Simulation summary

compound & symmetry & method & enthalpy of formation [eV/atom] \\
\hline
cubic CaZr$_{20}$Nb$_6$N$_{27}$ & Fm-3m, cubic & DFT-PBEsol & -1.75 \\
cubic hafnium monoxide (HfO) & Fm-3m, cubic & DFT-r2SCAN & -2.11 \\
tetragonal CuAl$_2$PN$_4$ & I-42m, tetragonal & r²SCAN+rVV10 & -1.06 \\
BeSe & P2/m & r²SCANh & -0.44 \\